At the r²SCAN level, Be solute atom at an Ru lattice site, coherent TB on (111), in Ru (Fm-3m, #225) (remark: this method missed its lab check; the reference site may not be converged) shows a Δγ per 1% of sites (dilute random solution estimate) of 0.8 mJ/m².